Relaxed structures from a DFT study of HfCp(NMe2)3 adsorbed on bare NiSi(010), in the setting Pnma, whose b is the shortest axis

They can include metastable forms and reference structures, such as a clean host or a free molecule. Learned potentials proposed many of the starting structures, and made any amorphous part.

A slab (C11H23HfN3Ni80Si80), relaxed in r2SCAN+rVV10 with the first 64 atoms held:
198
Lattice="15.057 0 0 -1.2938 15.0013 0 0 0 31" pbc="T T F"
Si 0.959 0.353 5
Si 8.488 0.353 5
Si 4.033 0.986 5
Si 11.562 0.986 5
Ni 6.283 1.199 5
Ni 13.811 1.199 5
Ni 0.978 2.612 5
Ni 8.506 2.612 5
Si 4.4 4.103 5
Si 11.929 4.103 5
Si -0.054 4.736 5
Si 7.474 4.736 5
Ni 2.195 4.949 5
Ni 9.724 4.949 5
Ni 4.419 6.363 5
Ni 11.947 6.363 5
Si 0.312 7.853 5
Si 7.841 7.853 5
Si 3.386 8.487 5
Si 10.915 8.487 5
Ni 5.636 8.699 5
Ni 13.165 8.699 5
Ni 0.331 10.113 5
Ni 7.859 10.113 5
Si 3.753 11.604 5
Si 11.282 11.604 5
Si -0.701 12.237 5
Si 6.827 12.237 5
Ni 1.548 12.45 5
Ni 9.077 12.45 5
Ni 3.772 13.863 5
Ni 11.3 13.863 5
Ni 2.463 1.138 6.674
Ni 9.991 1.138 6.674
Ni 4.686 2.551 6.674
Ni 12.215 2.551 6.674
Si 6.936 2.764 6.674
Si 14.464 2.764 6.674
Si 2.482 3.398 6.674
Si 10.01 3.398 6.674
Ni 5.904 4.888 6.674
Ni 13.432 4.888 6.674
Ni 0.599 6.302 6.674
Ni 8.127 6.302 6.674
Si 2.848 6.515 6.674
Si 10.377 6.515 6.674
Si 5.922 7.148 6.674
Si 13.451 7.148 6.674
Ni 1.816 8.639 6.674
Ni 9.344 8.639 6.674
Ni 4.04 10.052 6.674
Ni 11.568 10.052 6.674
Si 6.289 10.265 6.674
Si 13.818 10.265 6.674
Si 1.835 10.898 6.674
Si 9.363 10.898 6.674
Ni 5.257 12.389 6.674
Ni 12.785 12.389 6.674
Ni -0.048 13.802 6.674
Ni 7.48 13.802 6.674
Si 2.201 14.015 6.674
Si 9.73 14.015 6.674
Si 5.275 14.649 6.674
Si 12.804 14.649 6.674
Si 8.338 0.479 8.184
Si 11.709 0.855 8.167
Si 11.806 4.233 8.175
Si 0.073 4.635 8.19
Si 0.188 7.963 8.191
Si 3.508 8.362 8.19
Si 3.631 11.75 8.189
Si 6.948 12.12 8.183
Ni 11.898 6.465 8.343
Ni 0.281 10.198 8.346
Ni 9.173 12.401 8.339
Ni 11.396 13.795 8.345
Si 1.064 0.298 8.414
Si 3.962 1.086 8.429
Ni 13.926 1.146 8.373
Ni 6.216 1.288 8.398
Ni 1.067 2.567 8.378
Ni 8.424 2.708 8.415
Si 4.484 4.019 8.449
Si 7.399 4.81 8.41
Ni 2.289 4.906 8.351
Ni 9.658 5.031 8.382
Ni 4.501 6.298 8.367
Si 7.922 7.803 8.412
Si 10.851 8.575 8.422
Ni 5.729 8.652 8.356
Ni 13.107 8.782 8.365
Ni 7.945 10.066 8.376
Si 11.37 11.533 8.421
Si -0.758 12.312 8.418
Ni 1.496 12.545 8.392
Ni 3.722 13.997 8.406
Ni 10.022 1.105 9.572
Ni 12.217 2.56 9.58
Ni 13.442 4.898 9.616
Ni 0.586 6.322 9.632
Ni 1.828 8.622 9.621
Ni 4.032 10.068 9.59
Ni 5.271 12.424 9.617
Ni 7.47 13.819 9.581
Si 14.418 2.873 9.891
Si 10.126 3.344 9.873
Si 2.81 6.582 9.914
Si 13.522 7.132 9.915
Si 6.24 10.354 9.895
Si 1.91 10.847 9.89
Si 9.707 14.063 9.886
Si 5.365 14.689 10.035
Si 2.393 3.457 10.182
Ni 5.953 4.863 10.224
Ni 8.121 6.384 10.222
Si 10.429 6.481 10.156
Si 5.826 7.157 10.172
Si 13.859 10.172 10.168
Si 9.319 10.941 10.157
Ni 12.861 12.359 10.235
Ni -0.036 13.864 10.222
Si 2.288 14.008 10.231
Si 12.667 14.616 10.16
Ni 2.547 1.143 10.255
Si 6.873 2.47 10.303
Ni 9.424 8.645 10.25
Ni 11.564 10.121 10.253
Ni 4.611 2.63 10.351
Si 0.593 0.762 11.423
Ni 8.876 2.3 11.422
Si 7.905 4.415 11.376
Si 11.208 1.198 11.543
Ni 13.487 1.53 11.469
Ni 1.872 5.302 11.539
Ni 12.305 6.095 11.523
Ni 5.337 9.034 11.497
Ni 0.697 9.836 11.523
Si 3.998 11.282 11.522
Si 6.499 12.425 11.516
Ni 8.784 12.784 11.514
Si 7.563 14.961 11.525
Ni 0.723 2.965 11.604
Si 12.187 3.766 11.551
Ni 10.074 4.756 11.55
Si 14.623 4.995 11.592
Ni 4.174 6.704 11.626
Si 0.558 7.518 11.597
Si 7.534 8.206 11.601
Ni 13.497 8.501 11.625
Si 3.027 8.728 11.581
Ni 7.657 10.414 11.567
Si -0.322 11.952 11.607
Ni 1.875 12.261 11.554
Ni 4.178 13.602 11.63
Ni 11.042 14.167 11.632
Si 4.083 4.496 11.655
Si 11.289 8.224 11.664
Si 10.989 11.938 11.673
Si 4.412 0.736 11.84
Ni 6.742 0.854 12.059
H 2.014 2.061 13.333
H 0.501 14.653 13.258
H 7.049 3.532 13.447
H 1.911 13.626 13.503
N 3.618 0.704 13.593
H 3.523 2.818 13.832
C 1.428 14.552 13.833
H 9.039 2.209 13.886
H 5.479 2.929 13.94
N 7.05 1.496 14.02
C 2.899 1.937 13.973
C 6.545 2.868 14.163
H 6.395 12.094 14.164
H 8.909 0.514 14.338
H 4.097 11.145 14.354
C 8.448 1.492 14.47
N 4.625 13.163 14.602
H 6.649 13.779 14.566
Hf 5.531 0.155 14.658
C 6.036 12.904 14.814
H 2.773 12.189 14.869
H 1.169 14.476 14.891
H 2.565 1.887 15.008
C 3.843 12.009 14.983
H 6.73 3.266 15.166
H 8.517 1.781 15.526
H 6.243 12.616 15.855
H 4.041 11.72 16.028
H 4.484 2.708 16.34
H 2.913 0.542 16.599
C 4.813 1.705 16.565
C 3.987 0.56 16.691
C 6.135 1.303 16.843
H 7 1.945 16.868
C 3.501 14.464 17.036
C 4.836 14.918 17.115
H 3.162 13.452 17.194
H 5.7 14.315 17.353
